{"formula": "gas-phase ion-pair formation e⁻ + nHexNH2 → NH2CH2CH2CH2CH2⁺ (rearranged) + C2H5⁻ + e⁻", "case": "parent molecule: hexylamine", "xc": "B2GP-PLYP-D3(BJ)//ωB97X-D3(BJ)", "remark": "not checked against measurements", "thermodynamic threshold (T = 0 K) [eV]": 9.08}
{"formula": "w-Al0.67Sc0.33N:(Zn,O) with Zn substituting 2.08% of cations and O substituting 2.08% of anions", "case": "zero stress, single Al31Sc16ZnN47O SQS, monodomain state", "xc": "r2SCAN+rVV10", "remark": "not checked against measurements", "elastic modulus C11 [GPa]": 309, "elastic modulus C12 [GPa]": 153, "elastic modulus C13 [GPa]": 134, "elastic modulus C33 [GPa]": 196, "elastic modulus C44 [GPa]": 101}
{"formula": "CH3C(O)NCH* dissociation into CH3C(O)N* and CH* on Ni(111)", "xc": "RPBE//rev-vdW-DF2", "remark": "not checked against measurements", "ΔE of reaction with adsorbates at infinite separation [eV]": -0.42}
{"formula": "InGaZnO4 with an amorphous structure", "case": "Zn atom (bonded to 4 O at 1.93 to 2.09 Å), pristine, quenched model 7", "xc": "HSE06 on r2SCAN geometries", "remark": "such values missed their lab check; a learned potential made the glass", "nuclear quadrupole coupling constant C_Q of ⁶⁷Zn [MHz]": 17.8}
{"formula": "niobium disilicide", "sg": "P6222", "case": "missing niobium atom", "xc": "r2SCAN + transition-state theory with r2SCAN vibrations", "remark": "this method missed its lab check on diffusion in compounds; a lower path may exist", "log₁₀ of the defect's own diffusivity parallel to c (cm²/s, not multiplied by defect concentration) at 300 °C": -41.6}
{"formula": "gaseous IrF2⁻", "case": "triplet, anion of: iridium difluoride", "xc": "r2SCAN-D4//ωB97X-D3(BJ)", "remark": "the singlet is spin-contaminated, so the true gap is probably about twice this", "singlet–triplet electronic energy gap (ES − ET) [eV]": 0.38}
{"formula": "AlN(10-10) with coadsorbed NH2 and H, one on each first-layer Al and N atom, respectively", "case": "Hf atom (in Cl3Hf; bonded to 3 Cl, and to 2 N of the surface) of the adsorbed product of the step N-H* + HfCl4 → N-HfCl3* + HCl, surface concentration Γ = 1.08 nm⁻²", "xc": "HSE06 ΔSCF on r2SCAN+rVV10 geometries", "remark": "not checked against measurements; the product may have lower forms; less sure for a transition metal in a compound", "EB(Hf 4f7/2) − EB(Hf 4f7/2 of Hf bonded to 4 Cl in gas-phase HfCl4) [eV]": -3.73}
{"formula": "Si2N2O", "sg": "Cmc21", "case": "P on Si's site, charge 0, spin 1/2, about C1 symmetry, nucleus: Si with 1 O at 1.62 Å and 3 N at 1.71 to 1.73 Å, 3.02 Å from the atom with the most spin", "xc": "PBEsol on HSE06 geometries", "remark": "this charge is never the stable one", "spin density integrated over the atom's Voronoi cell [electrons]": 0.014}
{"formula": "slab model of the orthorhombic Pca21 Hf0.5Zr0.5O2 (001) surface (free-standing, 2 cation layers)", "case": "bulk P ∥ c, alternating Hf/Zr planes, unpassivated, faces labeled by P as cut", "xc": "HSE06 on r2SCAN+rVV10 geometries", "remark": "not checked against measurements; the film left that phase as it relaxed, and what it became depends on the search; the k-mesh can miss a band edge", "ionization energy I at the face with positive polarization charge [eV]": 8.23, "ionization potential (IP) of the negative polar face [eV]": 8.23, "χ (P⁺ surface) [eV]": 2.53, "P− surface electron affinity [eV]": 2.52, "theoretical band gap (counting any surface states) [eV]": 5.71}
{"formula": "Cu atom occupying an Ru site in amorphous Ru46W28N26", "case": "avg. over sites", "xc": "PBEsol on r2SCAN geometries", "remark": "not checked against measurements; a learned potential made the glass; only 1 site gave a value; sites were chosen for an easy hop of the host's atom", "vacancy exchange barrier with a neighboring Ru vacancy [eV]": 0.27, "vacancy-hop activation energy relative to Ru self-diffusion (migration barrier difference minus binding energy) [eV]": -0.56}
{"formula": "W-substitutional Sc in freestanding ML 2H-WS2", "xc": "hybrid DFT (HSE06)", "remark": "a lower bound, as the guest's own compounds aren't counted; not checked against measurements", "defect formation energy in the neutral charge state, W-rich limit, hcp Sc reference [eV]": 0.39, "defect formation energy in the neutral charge state, S-rich limit, hcp Sc reference [eV]": -2.35}
{"formula": "Σ3 (110) twist grain boundary in diamond-cubic Si", "xc": "DFT (r2SCAN)", "minimum Si-Si distance [Å]": 2.28}
{"formula": "hydroxylated (101) face of α-cristobalite (SiO2) bearing 4.9 Q³ silanols per nm²", "case": "etch step (*O)SnF3 + HCl(g) → *OH + SnClF3(g) (HCl breaking the last Sn-O back bond; once the site has reacted with 2 HF; Sn in place of the reacting Si atom; the site also has a dative bond to *OH), 1.63 nm² slab model", "xc": "HSE06-D3(BJ)//r2SCAN+rVV10", "remark": "not checked against measurements", "binding energy of the reactant to the surface (negative if bound) [eV]": -0.43, "net energy change from isolated reactants to isolated products [eV]": 0.55, "net energy change from separated reactants to separated products at the best site located [eV]": 0.47}
{"formula": "bare C54-TiSi2(001)", "case": "C atom (bonded to H and 2 C, and to Ti of the surface) of intact adsorbed pyridine, coverage 0.64 per nm²", "xc": "r2SCAN ΔSCF on r2SCAN+rVV10 geometries", "remark": "its lab check passed, but had no case like this; the thin slab distorts; the surface is metastable, as it has a lower form", "C 1s binding energy (referenced to the Fermi level, calibrated to one measured line) [eV]": 283.99}
{"formula": "an isolated pair of neutral C and Tl atoms", "case": "lowest electronic state found, spin-unrestricted", "xc": "scalar-relativistic r2SCAN", "S² expectation value at an internuclear distance of 0.5 Å": 0.75, "S² expectation value at an internuclear distance of 0.6 Å": 0.76, "S² expectation value at an internuclear distance of 0.7 Å": 0.76, "S² expectation value at an internuclear distance of 0.8 Å": 0.75, "S² expectation value at an internuclear distance of 0.9 Å": 0.75, "S² expectation value at an internuclear distance of 1 Å": 0.75}
{"formula": "wurtzite gallium(III) nitride", "case": "pair made of a fluorine-on-nitrogen substitution and a missing gallium atom, total magnetic moment 2 μB for q = +1 and 1 μB for q = 0", "xc": "HISS", "remark": "the spin is unsure; such barriers missed their lab check, and real ones can be far lower", "ΔEb for e⁻ capture (Marcus), initial charge state +1 [eV]": 1.08, "activation barrier for capture of a hole at charge 0, Marcus model [eV]": 0.23}
{"formula": "amorphous HfO2 with 6.7 OH/nm²", "case": "reaction O-H* + HfCp2Me2 → O-Hf(C5H5)2Me* + CH4 (HfCp2Me2 = bis(cyclopentadienyl)dimethylhafnium) at a full inhibitor layer of acetylacetone (enol) (bound by Hacac + OH* → C5H7O2* + H2O; 3.3 per nm²), less one molecule per cell,, surface cell area 1.19 nm², p = 10 Pa", "xc": "transition-state theory on rev-vdW-DF2//r2SCAN+rVV10", "remark": "not checked against measurements; a higher saddle may lie on the way; a spectator ligand has slipped on or left its metal; an unconfirmed saddle; one patch of a glass that a learned potential made; the separated products may be too high; with estimated vibrations", "lg(r_net / s⁻¹) per site, competing pathways excluded, T = 150 °C": -28.7, "lg(r_net / s⁻¹) per site, competing pathways excluded, T = 250 °C": -23.7, "lg(r_net / s⁻¹) per site, competing pathways excluded, T = 350 °C": -20.3}
{"formula": "h-boron nitride", "case": "pair made of hydrogen at an interstitial site and hydrogen at an interstitial site, at the measured lattice, charge +1, spin 1/2, about Cs symmetry, nucleus: B with 3 N at 1.43 to 1.46 Å, 2.95 Å from the atom with the most spin, mean of 2 alike", "xc": "hybrid DFT (HSE06)", "remark": "this charge is never the stable one", "e²qQ/h for ¹¹B [MHz]": 3.69, "electric field gradient asymmetry parameter": 0.11, "spin density integrated over the atom's Voronoi cell [electrons]": 0.009, "site-projected net spin of s character (PAW sphere) [electrons]": -0.001, "spin-up minus spin-down p occupation in the atom's PAW sphere [electrons]": 0.003}
{"formula": "BuNH2 adsorbed on bare θ-TaN(0001), ending in Ta", "case": "molecular adsorbate, areal density 1.12 nm⁻²", "xc": "rev-vdW-DF2", "remark": "the surface is metastable, as it has a lower form", "minimum N-Ta distance between adsorbate N and surface Ta [Å]": 2.30}
{"formula": "complexation of aqueous [As(OH)3] by H4SiO4 to form [As(H3SiO4)(OH)2] with loss of H2O", "case": "ligand, in any protonation state: silicate", "xc": "ωB97M-V/SMD//B3LYP-D4 with no outer waters", "remark": "not checked against measurements, and ωB97M-V/SMD's mean absolute error on binding constants is 8.1 log units", "log K at 25 °C": -0.9, "ΔrG⦵(25 °C) [kJ/mol]": 4.9}
{"formula": "titanium mononitride", "sg": "Fm-3m", "case": "Sc_Ti at the (111) CTB with a cation twin plane", "xc": "RPBE on r2SCAN geometries", "remark": "not checked against measurements", "segregation energy at the site closest to the fault plane (negative = bound) [eV]": 0.116, "E_seg at the most stable site near the fault, negative for binding [eV]": -0.041}
{"formula": "Ag at the Σ3 (111)[1-10] symmetric tilt grain boundary (coherent twin) in fcc Cu", "case": "substituting for Cu, 3.01 solute atoms per nm²", "xc": "PBEsol + Landauer transport", "remark": "the same calculation in r2SCAN missed its lab check on pure metals' clean boundaries; the solute hardly binds there; the solute's site lies off the boundary plane; may not be converged", "added area-specific resistance vs. the undoped boundary [fΩ m²]": 0.0292, "resistance-area product [fΩ m²]": 0.0559, "mean reflection coefficient for electrons [%]": 5.86, "specific Landauer conductance (per unit area) [×10¹⁵ S/m²]": 1.049}
{"formula": "hydrogenated amorphous silicon carbonitride (SiCN:H) with 39% H (modelled as Si36N22C28H54)", "case": "reaction Si-N + HF → Si-F + H-N of one molecule with one Si-N bond, at one 1.72 Å bond picked as typical, with the attacked Si bonded to 3 N and 1 C, and the leaving N to 1 H and 2 Si at angles of 118° and 128° to the bond, in the product", "xc": "r2SCAN+rVV10", "remark": "the glass is a bond-switching model", "q_Bader(attacked Si) [e]": 3.09, "partial charge (Bader) on the leaving N [e]": -1.59, "Bader charge on the F atom of the molecule [e]": -0.89, "net atomic charge of the transferred H from Bader analysis [e]": 0.41}
{"formula": "Al(N(CH3)2)* → Al* + N(CH3)2* on Al/Rh-terminated RhAl(110)", "xc": "optB88-vdW//rev-vdW-DF2", "remark": "the same calculation in rev-vdW-DF2 missed its lab check", "forward barrier Ea,fwd, referenced to the adsorbed reactant [eV]": 1.18}